Computed values

DD-r2SCAN predicts that the C_As-Vac_As associate in AsGa (net spin 1 μB at charge +1 and 0 μB at charge 0) (remark: one charge is never the lowest (negative U); one vibration describes it poorly; from an extrapolated curve; such values missed their lab check) has a Huang Rhys factor (charge +1, from the geometry of charge 0) of 75. r2SCAN gives an N atom (bonded to 1 Ta at 2.11 Å and 5 Ti at 2.12 to 2.18 Å; in the electrode's outer plane) in a stack of amorphous Ta2O5 layer between (001)-oriented TiN electrodes (remark: one small model of the interface) a Bader charge of N (ground state) of -1.85 e. r2SCAN gives an ordered alloy with Ge substituting for 1 of 16 Ru atoms in Ru (space group P63/mmc) (neutral Ru15Ge cell of symmetry P-6m2, in tension along [0001], other stresses relaxed) (remark: run without spin, though a magnetic state lies lower at the highest stress) a transverse strain (along [2-1-10], at 11.2% tensile strain) of -2.2 %, a transverse strain (along [2-1-10], at 12.5% tensile strain) of -2.4 % and a transverse strain (along [2-1-10], at 15% tensile strain) of -2.9 %. HSE06 on r2SCAN geometries gives an O atom (bonded to 3 In; 3.43 Å from the defect) at an O vacancy with one H 2.5 Å away (charge -1; as H on metal; the missing O was bonded to 4 In; the metals nearest to the vacant site are In at 1.9 Å, In at 2.0 Å, In at 2.0 Å, In at 2.4 Å and In at 3.7 Å) in amorphous In-Ga-Zn oxide (In:Ga:Zn = 4:1:1) (remark: such values missed their lab check; a learned potential made the glass; the structure isn't a minimum in HSE06; it may ionize in a larger cell; metals trap two of the electrons, and in HSE06 such forms are almost never as stable as charge +1; includes a lasting rearrangement of the glass) a quadrupole coupling C_Q of ¹⁷O of 6.58 MHz. PBEsol on HSE06 geometries predicts that the Ga_Al-La_Al associate in α-Al2O3 (space group R-3c) (charge +1, spin 1/2, about C1 symmetry, nucleus: O with 4 Al at 1.86 to 1.99 Å, 2.52 Å from the atom with the most spin) has an isotropic ¹⁷O hyperfine coupling a of -3.73 MHz, an axial ¹⁷O hyperfine coupling b (A∥ = a + 2b) of -9.29 MHz, a quadrupole coupling eQVzz/h of ¹⁷O of 1.76 MHz and a net spin on the atom (in its Voronoi cell) of 0.056 electrons. r2SCAN gives an O atom (bonded to 2 Ga and 2 Zn; 3.47 Å from the defect) at an O vacancy holding one H (charge +1; as H on metal; the missing O was bonded to 1 Ga and 3 Zn; nearest metals Zn at 1.8 Å, Zn at 1.8 Å, Zn at 2.7 Å, Zn at 2.9 Å and Ga at 2.9 Å) in a-InGaZnO (In:Ga:Zn = 1:3:6) (remark: not checked against measurements; a learned potential made the glass; includes a lasting rearrangement of the glass; without the cell's charged background, about 0.2 eV higher per unit of positive charge; with the core hole its sign may differ) an initial-state O 1s binding-energy shift (relative to its element's mean in the defect-free film) of 0.58 eV and an initial-state O 1s binding-energy shift (relative to the same atom without the defect) of -0.14 eV. r2SCAN+rVV10 with PBEsol's Born charges and ε∞ predicts that Zn/La co-doped SrHfO3 perovskite (1 Zn replacing Hf and 2 La replacing Sr per 8 f.u.) (lowest arrangement found, stress-free, space group P1, pseudocubic axes a ≤ b ≤ c, single domain at 0 K and fixed strain) (remark: this method missed its lab check) has a lowest principal static permittivity of 26.1, a middle principal static permittivity of 26.5 and a highest principal static permittivity of 29.4. r2SCAN-D4/SMD//B3LYP-D4 predicts that NH3-aided water attack on the Si–H bond of Si(OSiH3)2(SiH3)–H in aqueous solution, modelling the native oxide of silicon (3 further explicit waters, etchant at 1 mol/L, associative path) (remark: this method missed its lab check; the change with temperature is unreliable) has a log10 of the Eyring rate per bond in s⁻¹ (80 °C, 1 mol/L of etchant) of 5.0. r2SCAN predicts that the 11 non-hydroxyl O atoms (those within 4 Å of the defect) at interstitial H (charge -1; as a hydroxyl; nearest metals Zn at 2.6 Å, In at 2.7 Å, Ga at 2.8 Å, In at 2.9 Å and In at 2.9 Å) in a-InGaZnO (In:Ga:Zn = 5:1:6) (remark: not checked against measurements; a learned potential made the glass; it may ionize in a larger cell; metals trap two of the electrons, and in HSE06 such forms are almost never as stable as charge +1; without the cell's charged background, about 0.2 eV higher per unit of positive charge) has a mean initial-state O 1s binding-energy shift (relative to the same atoms without the defect) of 0.05 eV. G0W0@ωB97X-D3(BJ)//ωB97X-D3(BJ) gives gaseous C2F3I (name: trifluoroiodoethylene) a binding energy of occupied level 7 (counted from the highest, with levels of like energy grouped) of 17.1 eV, a binding energy of occupied level 8 (counted from the highest, with levels of like energy grouped) of 17.1 eV, a binding energy of occupied level 9 (counted from the highest, with levels of like energy grouped) of 18.8 eV and a binding energy of occupied level 10 (counted from the highest, with levels of like energy grouped) of 19.7 eV. DD-RSH-CAM gives the point defect Ta_Zr in monoclinic O2Zr (space group P21/c) (remark: spin-orbit coupling matters here, and is left out; less sure for a partly filled d or f shell; a lower state may be missing; this method missed its lab check) a transition level below conduction band (0/-1) of 0.37 eV. PBEsol ΔSCF on r2SCAN+rVV10 geometries predicts that a Si atom (in C4H12NSi; bonded to 2 H and N, and to O of the surface) of the adsorbed product of the step O-H* + SiH2(NEt2)2 → O-SiH2(NEt2)* + HNEt2 on OH-terminated m-HfO2(-111) (terminal OH: 2.3 nm⁻², bridging OH: 2.3 nm⁻²) (coverage 0.76 per nm²) (remark: its lab check passed, but had no case like this; the product may have lower forms) has a core-level Si 2p3/2 binding energy (from the vacuum level of the adsorbate-free surface, calibrated to one measured line) of 106.06 eV. harmonic transition-state theory on r2SCAN+rVV10//rev-vdW-DF2 gives the surface reaction SiH2I2* → SiHI2* + H* over PtSi(011), Si-terminated, axes b < a < c, with a preadsorbed Pt density of 17.7 per nm² (1.58 nm² cell) (remark: the same calculation in rev-vdW-DF2 missed its lab check on clean surfaces' barriers; the saddle is mainly another motion than the bond's breaking) a log10 of the reaction probability per collision from the gas (300 °C) of 0.0. HSE06-D3(BJ)//r2SCAN+rVV10 gives the reaction (O)2Si(SiCl3)Cl* + H2O → (O)2Si(SiCl3)(OH)* + HCl (co-reactant's ligand exchange; following O-H* + Si2Cl6 → O-Si(SiCl3)Cl2* + HCl and then O-H* + O-Si(SiCl3)Cl2* → (O)2Si(SiCl3)Cl* + HCl; the grafted Si is bonded to two O of the surface; SiCl3 = trichlorosilyl) on amorphous SiO2 with a surface OH density of 4.1 nm⁻² (1.45 nm² cell) (remark: r2SCAN+rVV10 missed its lab check on barriers; a higher saddle may lie on the way; one patch of a glass that a learned potential made) an activation barrier (from the adsorbed state) of 0.83 eV, a transition-state energy (relative to the separated reactants) of 0.31 eV and a reverse barrier (from the adsorbed products) of 0.75 eV. binary-encounter-Bethe (BEB) theory on Hartree-Fock orbitals with an ωB97M-V threshold gives gaseous RuI (name: ruthenium monoiodide) (remark: not checked against measurements; Hartree-Fock's electronic state differs from DFT's, so it's rougher) a total electron-impact ionization cross section at 8 eV of 0.000395 Å² and a total electron-impact ionization cross section at 10 eV of 1.00 Å². r2SCAN+rVV10 with HSE06 band edges predicts that the point defect Cl_i in rhombohedral Bi2Se3 (space group R-3m) (in the growth that favours it most, with chemical potentials relative to the elements of -1.36 eV for Cl) (remark: a lower state may be missing; the guest may have taken a host atom's site; not converged with the cell's size; not checked against measurements) has a formation energy with Fermi level at valence band top (charge -1) of 2.15 eV and a formation energy with Fermi level in mid gap of 1.74 eV. rev-vdW-DF2 predicts that an ordered monolayer of the phosphonic acid C4H11O3P (R-PO(OH)2 → RPO3* + H2, R = butyl) on pristine Pt(111) (5 molecules per nm², 1 per cell) has a number of gauche bonds in the tails of 0 per cell, a mean number of bonds to the surface of 3 per molecule and a mean bond length from the molecule's O to the surface's Pt of 2.07 Å. r2SCAN gives an O atom (bonded to 3 In and 1 Ga; 2.99 Å from the defect) at interstitial H (charge -1; as H on metal; nearest metals In at 1.8 Å, Ga at 2.9 Å, Ga at 3.0 Å, Ga at 3.2 Å and Ga at 3.3 Å) in amorphous In-Ga-O with In:Ga = 1:1 (remark: not checked against measurements; a learned potential made the glass; usually not the lowest form at this charge; without the cell's charged background, about 0.2 eV higher per unit of positive charge; with the core hole its sign may differ) an initial-state O 1s binding-energy shift (relative to its element's mean in the defect-free film) of -0.07 eV and an initial-state O 1s binding-energy shift (relative to the same atom without the defect) of -0.24 eV. harmonic transition-state theory on RPBE//rev-vdW-DF2 gives the reaction of 1,3-cyclohexadiene (chd*) to cyclo[CH2CHCHCHCHCH]* + H* on Br-covered Mo(110) with 5.3 Br per nm² (1.12 nm² cell, chd: 1,3-cyclohexadiene) (remark: the layer rearranges into a higher form than its reference, and a lower one may exist; may be too fast, as any rise to the separated fragments isn't counted; the reactant is unbound in this method, so this means little) a log10 of the forward rate constant in s⁻¹ (200 °C) of 11.2, a log10 of the forward rate constant in s⁻¹ (300 °C) of 11.5 and a log10 of the forward rate constant in s⁻¹ (400 °C) of 11.8. r2SCAN gives the pair of off-center substitutional C atoms on Ni sites in NiSi (space group Pnma) (MnP type structure, 96-site supercell, 3.61 Å apart, on lattice sites 2.69 Å apart, sharing no host neighbours, each C beside 4 Si and 1 Ni) (remark: not checked against measurements; may include binding to the vacancy beside C; the interaction reaches far, so further shells and periodic images may matter) a binding energy (positive if they attract) of -0.074 eV. ωB97M-V//ωB97X-D3(BJ) predicts that the gas-phase protolysis Ru(CH2CHCH2)2(cod) + HI → Ru(CH2CHCH2)(cod)I + CH3CHCH2 (cod: 1,5-cyclooctadiene) has a Eckart tunneling factor at the highest transition state (100 °C) of 2.6, a Eckart tunneling factor at the highest transition state (200 °C) of 1.8, a Eckart tunneling factor at the highest transition state (300 °C) of 1.5 and a Eckart tunneling factor at the highest transition state (400 °C) of 1.3. r2SCAN+rVV10 gives polar orthorhombic (Pca21) Hf0.5Zr0.5O2 with Al on 6.25% of the cation sites and Ta on 6.25% of the cation sites (clamped to the polar phase's (001) plane at +2% biaxial strain, in its own lowest orientation, one quasi-random Hf14Zr14Al2Ta2O64 cell) a mean Bader charge of Al of 2.60 e, a mean Bader charge of Hf of 2.73 e, a mean Bader charge of Zr of 2.69 e, a mean Bader charge of Ta of 3.04 e and a mean Bader charge of O of -1.36 e. r2SCAN+rVV10 predicts that ZnEt2 adsorbed on bare Ge(111), with adatoms and rest atoms (2×2) (coverage 0.60 per nm², reacted: split into ZnC2H5 (on Ge) and C2H5 (on Ge), 1 Zn-C bond opened) (remark: this method missed its lab check; other products may be lower) has a reactive adsorption energy from the gas (negative if exothermic) of -2.05 eV. r2SCAN+rVV10 predicts that the etch step (*Si)SiF3 + Br(g) → *Si• + SiBrF3(g) (Br• breaking the last Si-Si back bond; once the site has reacted with 2 F2) on F-terminated Si(110) with one F per top-layer Si atom (1.25 nm² cell) (remark: this method missed its lab check on barriers; a lower path may exist; semilocal DFT tends to lower or remove radicals' barriers; without the halogen atom's spin-orbit coupling) has a transition-state energy (relative to the separated reactants) of 0.27 eV. LC-ωPBE-D3(BJ)/SMD//B3LYP-D4 with no outer waters predicts that the aqueous conversion of [TiO(H3SiO4)2(OH)2]²⁻ (distorted square pyramidal, singlet, ligand bound by 2 O, protonated at O ×6) to [TiO(H2SiO4)(H3SiO4)(OH)]²⁻ (tetrahedral, singlet, ligand bound by 2 O, protonated at O ×5) (balanced by liquid water; ligand, in any protonation state: silicate) (remark: not checked against measurements) has a standard Gibbs energy change at 25 °C of -6.8 kJ/mol. transition-state theory with Eckart tunneling on ωB97M-V//ωB97X-D3(BJ) gives the metathesis reaction SiH3I + BH3 → SiH4 + BH2I in the gas phase (remark: not checked against measurements) a log10 of the rate constant in cm³ molecule⁻¹ s⁻¹ (100 °C, high-pressure limit) of -19.6, a log10 of the rate constant in cm³ molecule⁻¹ s⁻¹ (200 °C, high-pressure limit) of -18.1, a log10 of the rate constant in cm³ molecule⁻¹ s⁻¹ (300 °C, high-pressure limit) of -17.2 and a log10 of the rate constant in cm³ molecule⁻¹ s⁻¹ (400 °C, high-pressure limit) of -16.5. PBE0-D3(BJ)//ωB97X-D3(BJ) gives SeH(NiPr2) → SeH + NiPr2 (gas phase) (remark: not checked against measurements) a bond dissociation energy at 0 K of 1.89 eV. B3LYP-D4/C-PCM predicts that the first transition structure for hydrolytic scission of the Ge-O bond of Ge(OH)3-OGe(OH)3, a molecular model of GeO2, in water (2 further explicit waters, in pure water, associative path; at this point: Ge-O forms) has a Ge-O distance (bond to the leaving group) of 1.763 Å, a magnitude of the imaginary frequency of 43 cm-1, a Ge-O distance (forming bond) of 2.597 Å and an angle between the forming bond and the bond to the leaving group of 79 degrees. rev-vdW-DF2 predicts that the reaction Al(CH3CH(CH2)CH3)I* → Al(CH3CH(CH2)CH3)* + I* on Al/Cu-terminated η2-CuAl(001) (axes b < c < a) has a Al-I distance in the transition state (breaking bond) of 3.26 Å, a magnitude of the transition state's imaginary frequency (rigid slab) of 14 cm-1 and a zero-point correction to the forward barrier of 0.00 eV. TASK on r2SCAN+rVV10 geometries gives 2H-phase MoSe2 (P63/mmc) with 2.08% C-for-Se substitution (dopant concentration 6.7×10²⁰ cm⁻³) (bulk layered crystal, periodic array of neutral dopants, at the undoped r2SCAN+rVV10 lattice, no spin-orbit coupling) (remark: not checked against measurements) a calculated mean energy of the impurity band in the gap (above the valence band edge) of 0.84 eV, a calculated bottom of the impurity band in the gap (above the valence band edge) of 0.82 eV, a calculated top of the impurity band in the gap (above the valence band edge) of 0.90 eV, a filling of the impurity band in the gap of 0.0 %, a share on C of the impurity band in the gap of 15 % and a share on C's neighbors of the impurity band in the gap of 12 %. r2SCAN+rVV10 predicts that the reaction Ca-O + HF → Ca-F + H-O of one molecule with one Ca-O bond in amorphous CaMgSi2O6 network (at one 2.45 Å bond picked for a low product, with the attacked Ca bonded to 5 O, and the leaving O to 1 Si, 1 Mg and 1 Ca at angles of 98° and 137° to the bond) (remark: this method missed its lab check on reaction energies; a learned potential made the glass; other bonds change too; the search is unsure in glasses with a metal; the molecule falls apart with no barrier) has a reaction energy (from the free gas and the empty glass, negative if favourable) of -1.90 eV. HSE06 on r2SCAN geometries gives an O atom (bonded to 2 In and 1 Ga; 2.45 Å from the defect) (the lower in coupling of 2 such) at interstitial H (charge -1; as H on metal; nearest metals Ga at 1.6 Å, In at 2.1 Å, Ga at 3.0 Å, Ga at 3.1 Å and Ga at 3.4 Å) in amorphous In-Ga-O with In:Ga = 2:1 (remark: such values missed their lab check; a learned potential made the glass; usually not the lowest form at this charge) a quadrupole coupling C_Q of ¹⁷O of 5.20 MHz.